Calculated properties

| Formula | Symmetry | System | Method | Remark | Result |
|---|---|---|---|---|---|
| amorphous In-Ga-Zn oxide (In:Ga:Zn = 4:2:3) | - | H atom (of a hydroxyl; nearest O at 0.978 and 2.14 Å; its O has Zn at 2.02 Å (which has 3 O), Zn at 2.06 Å (5 O), In at 2.29 Å (5 O)) at interstitial H (charge -1; as a hydroxyl; nearest metals Zn at 2.3 Å, Zn at 2.3 Å, Zn at 2.5 Å, In at 2.7 Å and In at 3.1 Å) | LAK on r²SCAN geometries | such values missed their lab check, which had only other elements; a learned potential made the glass; it may ionize in a larger cell; metals trap two of the electrons, and in HSE06 such forms are almost never as stable as charge +1 | NQCC C_Q for ²H 0.258 MHz; quadrupolar asymmetry parameter ηQ 0.01 |
| bare Mo(110) | - | reaction C4H10O3P* + H2O → BuPO3H2 + OH* at a full inhibitor layer of butylphosphonic acid (bound by BuPO3H2 → PC4H10O3* + ½ H2; 5.9 per nm²), 1.54 nm² cell, gas at 10 Pa | transition-state theory on rev-vdW-DF2//r²SCAN+rVV10 | r2SCAN+rVV10 missed its lab check on layers' densities and losses; a higher saddle may lie on the way; includes a rearrangement of the surface; other bonds change too | kB T² d ln k/dT for the reaction from the adsorbed state at 250 °C 0.74 eV; base-10 logarithm of the unimolecular rate constant from the adsorbed state in s⁻¹ at 250 °C 2.5 |
| C | Fd-3m | vanadium (V, which isn't a vacancy) on C's site, with the pure elements as reservoirs | HSE06 hybrid DFT | a hybrid suits this metal reservoir poorly; not checked against measurements | formation energy (EF = Eg/2) 8.18 eV; favoured charge state with the Fermi energy at the middle of the band gap 0.00 e; defect formation energy of the +1 charge state for EF at the valence band edge 6.87 eV; defect formation energy of the 0 charge state for EF at the valence band edge 8.18 eV; defect formation energy of the -1 charge state for EF at the valence band edge 11.18 eV |
| InGaZnO4 in a low-density amorphous state at 5.53 g/cm³ | - | In atom (neighbours O at 2.07, 2.13, 2.13, 2.14 and 2.20 Å; nearest metal In at 3.21 Å; 2.72 Å from the defect) at an O vacancy holding one H (charge 0; as H on metal; the missing O was bonded to 4 In; nearest metals In at 2.1 Å, In at 2.2 Å, In at 2.6 Å, In at 2.7 Å and Ga at 3.6 Å) | r2SCAN meta-GGA | a learned potential made the glass; this form is never the stable one in HSE06 | integrated s spin density within the atom's PAW sphere -0.001 electrons; p component of the local spin magnetization in the PAW sphere -0.001 electrons; d-orbital spin population in the atom's PAW sphere 0.000 electrons |
| Ta-doped 2H-MoS2 (P63/mmc) with 4.17% of Mo sites substituted (7.7×10²⁰ cm⁻³) | - | layered bulk crystal, periodically repeated neutral dopants, lattice parameters fixed at the undoped r2SCAN+rVV10 values | r²SCAN on r²SCAN+rVV10 geometries | the same calculation in HSE06 missed its lab check | SOC correction to m*_opt for the undoped host with rigid bands filled to the same hole density 0.0 % |
| amorphous SiO2 with 4.1 OH/nm² | - | reaction O-H* + MoO2Cl2 → O-MoO2Cl* + HCl at a full inhibitor layer of (diethylamino)trimethylsilane (bound by SiMe3(NEt2) + H* → SiC3H9* + C4H11N; 2.8 per nm²), less one molecule per cell,, 1.45 nm² slab cell, gas phase at 10 Pa | transition-state theory on r²SCAN+rVV10 | not checked against measurements; one patch of a glass that a learned potential made; the slab has a lower form; with estimated vibrations | kB T² d ln k/dT for the reaction from the adsorbed state at 400 °C 0.78 eV; log10 of the attempt frequency for reaction from the adsorbed state in s⁻¹ at 400 °C 13.2; base-10 logarithm of the unimolecular rate constant from the adsorbed state in s⁻¹ at 400 °C 7.4; base-10 logarithm of the reverse rate coefficient in s⁻¹ at 400 °C 9.0; Ea for desorption of the gaseous product (Arrhenius, 400 °C) 0.42 eV; log10 of the pre-exponential factor for product desorption in s⁻¹ at 400 °C 15.1 |
| amorphous AlF3 | - | ligand transfer F* + HCl → Cl* + HF, which hands Cl to a top Al atom (originally bonded to 5 F), 1.39 nm² cell | transition-state theory on r²SCAN+rVV10 | this method missed its lab check on barriers; a higher saddle may lie on the way; one site of one small amorphous model; the barrier may be largely the molecule's release from another site; the products lie above the transition state | lg(r/s⁻¹) per free surface site at 150 °C, starting from the gas at a pressure of 1 Torr 1.1; lg(r/s⁻¹) per free surface site at 250 °C, starting from the gas at a pressure of 1 Torr 1.4; lg(r/s⁻¹) per free surface site at 350 °C, starting from the gas at a pressure of 1 Torr 1.6; common logarithm of the elementary-step rate constant in s⁻¹ at 150 °C, referenced to the adsorbed state 2.1; common logarithm of the elementary-step rate constant in s⁻¹ at 250 °C, referenced to the adsorbed state 4.2; common logarithm of the elementary-step rate constant in s⁻¹ at 350 °C, referenced to the adsorbed state 5.6 |
| amorphous Ga-Zn-O with Ga:Zn = 1:1 | - | Ga atom (neighbours O at 1.87, 1.88, 1.98 and 2.04 Å; nearest metal Ga at 2.80 Å; 1.64 Å from the defect) at an O vacancy (charge +1; the missing O was bonded to 1 Ga and 2 Zn; nearest metals Ga at 1.6 Å, Zn at 1.9 Å, Zn at 1.9 Å, Zn at 3.4 Å and Zn at 3.5 Å) | LAK on r²SCAN geometries | a learned potential made the glass; this form is never the stable one in HSE06 | integrated s spin density within the atom's PAW sphere 0.032 electrons; p component of the local spin magnetization in the PAW sphere 0.030 electrons; d-orbital spin population in the atom's PAW sphere 0.010 electrons |
| model native oxide of Mo: a-MoO3, 4.1 OH nm⁻² | - | reaction O-H* + Mo(NtBu)2(NMe2)2 → O-Mo(NtBu)2(NMe2)* + HNMe2 (Mo(NtBu)2(NMe2)2 = bis(tert-butylimido)bis(dimethylamido)molybdenum), slab cell with a surface area of 1.46 nm² | r²SCAN+rVV10 | not checked against measurements; one patch of a glass that a learned potential made | reaction energy before product desorption, relative to the separated reactants -2.15 eV; ΔE, separated reactants → separated products -1.34 eV; ΔE_des (gaseous product) 0.81 eV |
| amorphous In-Zn-O with In:Zn = 1:3 | - | O atom (bonded to 2 In and 2 Zn; 3.57 Å from the defect) at interstitial H (charge +1; as a hydroxyl; nearest metals Zn at 2.5 Å, In at 2.6 Å, Zn at 2.6 Å, Zn at 2.6 Å and Zn at 2.6 Å) | r2SCAN meta-GGA | such values missed their lab check; a learned potential made the glass; the sign means little, as η is near 1 | ¹⁷O quadrupolar coupling constant C_Q -1.54 MHz; quadrupolar asymmetry parameter ηQ 0.96 |
| gas-phase dissociation Li(MeCp) → Li + MeCp | - | - | PBE0-D3(BJ)//ωB97X-D3(BJ) | not checked against measurements | bond dissociation energy at 0 K 3.35 eV |
| ferromagnetic Ni(111) slab with one S-for-Ni substitution 4.0 Å below the surface | - | - | RPBE on rescaled rev-vdW-DF2 geometries | the same calculation in rev-vdW-DF2 missed its lab check on pure metals | ΔE_subst with H2S(g) → S + H2(g) as the S source and ferromagnetic Ni(s) as the Ni sink 0.95 eV |
| β-Si3N4 (0001) facet functionalized with NH2 at 6.0/nm² and NH at 6.0/nm² | - | C atom (in C2F3O2, which has no bond to the surface; bonded to 2 O and C) of reacted CF3COOH (split into C2F3O2 (with no bond to the surface) and H (on N)), adsorbed at an areal density of 0.67/nm² | HSE06 ΔSCF on r²SCAN+rVV10 geometries | its lab check passed, but had no case like this; other products may be lower; less sure, as electrons probably drifted into a level that the hole pulls down | EB(C 1s) (adsorbate-free surface E_vac = 0, calibrated to one experimental line) 292.61 eV |
| ZrSi2 (zirconium disilicide) | Cmcm | substitutional Cl (Cl_Zr) in the off-centre configuration | LAK + defect scattering theory | not checked against measurements; may not be converged with the cell's size | direction-averaged residual resistivity per atomic percent in the dilute limit 93.5 μΩ cm per at.% |
| gaseous GaC12H25N2 in the saturated vapor over solid Ga2(C8H15N2)2(Et)4 (C8H15N2 has SMILES CCC(C)N=C1CCC[N-]1) | - | molecular solid, P21/c, 2 f.u. per primitive cell, assumed isostructural with the aluminum analogue | rev-vdW-DF2 | this method missed its lab check on differences between like compounds; melting and decomposition are ignored; this method overstates metal-organics' vapor pressures, on average over tenfold; this functional's sublimation energies depend on the pseudopotentials | mole fraction at T(P_vap = 1 Torr) 1 |
| free-standing fluorite (Fm-3m) CeO2(111) slab with 5 cation layers | - | after adsorption of 5 H2O per 51 Å² on each of the two surfaces | r²SCAN+rVV10 | not checked against measurements; some molecules are loosely bound and turn easily; sensitive to the arrangement of H | magnitude of the vacuum-level step across the film 0.00 eV; shift in bulk-based ionization potential from the bare-slab value (averaged over both surfaces) -0.39 eV |
| m-zirconia | - | aluminum-for-zirconium substitution, spin-polarized, total moment 1 μB at charge state 0 and 0 μB at charge state -1 | HISS | the same atoms are lower as another defect; such values missed their lab check | vertical emission energy for recombination of a conduction band electron with the defect in charge state 0 3.02 eV |
| gaseous bis(cyclopentadienyl)dimethyltitanium (TiCp2Me2) | - | C atom (bonded to 3 H and Ti; one of 2 alike), isolated-molecule calculation | RPBE ΔSCF on r²SCAN+rVV10 geometries | - | C 1s ionization potential (IP, relative to vacuum, aligned to one experimental line) 288.31 eV; ΔBE(C 1s) vs. gas-phase CH4 (reference C bonded to 4 H) -2.53 eV |
| amorphous mixed oxide of indium, gallium and zinc in the atomic proportions 2:1:3 | - | O atom (bonded to 3 In and 1 Zn at 2.09 to 2.26 Å), quenched structure 2, no defects | HSE06 on r²SCAN geometries | such values missed their lab check; a learned potential made the glass | ¹⁷O quadrupolar coupling constant C_Q 3.86 MHz |
| reaction Ru(dmpd)* + O* → Ru* + CH3C(CH2)CHC(CH2)(CH3)O* on Ru(10-15) | - | dmpd: 2,4-dimethylpentadienyl | r²SCAN+rVV10//rev-vdW-DF2 | the same calculation in rev-vdW-DF2 missed its lab check; a much lower path may exist; an earlier saddle may be higher | activation energy Ea (reference: reactants adsorbed separately) 2.38 eV |
| 4H-silicon carbide | P6_3mc | carbon-on-silicon antisite defect paired with a scandium-for-silicon substitution, 4H polytype, charge 0, Cs symmetry, local vibrational mode: the 3rd highest of 4, mostly of atoms other than the defect's C, in a phonon gap | RPBE at r²SCAN's lattice | its lab check passed, but had no case like this | harmonic frequency 671 cm^-1 |
| ZrO2 in the tetragonal P42/nmc structure with Ba replacing 3.12% of the cations, charge-balanced by vacancies on 1.56% of the O sites | - | epitaxial constraint: polar phase (111), biaxial strain -1%, orientation of lowest energy for this phase, 1 SQS, Zr31BaO63 | r²SCAN+rVV10 | not checked against measurements | minimum pseudocubic lattice parameter 5.100 Å; length of the middle pseudocubic axis 5.104 Å; length of the longest pseudocubic cell edge 5.216 Å |
| one Sn atom on free-standing monolayer 1H-MoS2 with O substituting both S atoms of one column | - | adsorption minimum, periodically repeated 81-atom sheet | r²SCAN+rVV10 | - | absolute HOMO level on the vacuum scale, atom side -4.52 eV; E_LUMO vs. vacuum level on the side with the atom -4.33 eV |
| gaseous PO2Cl | - | name: chlorodioxophosphorus | ωB97M-V//ωB97X-D3(BJ) | - | E(cation//cation) − E(cation//neutral) -0.34 eV; energy of the relaxed anion relative to the anion at the neutral geometry -1.50 eV |